Calculated properties

Formula & Symmetry & Case & Functional & Longest Sn–neighbour distance in the first coordination sphere [angstrom] & Average transverse strain [%] \\
\hline
Ca₂SnTe₃ & No. 71 & uniaxial strain ε = +1% along [010] & DFT-r2SCAN & 3.224 & -0.108 \\